Computed values

Within r²SCAN with HSE06 band edges, a vacancy on the tantalum sublattice in MgO6Ta2 (P42/mnm) (in the growth that favours it most) (remark: further charges may be stable) is found to have a ΔHf (EF = E_VBM + Eg/2) of 4.34 eV.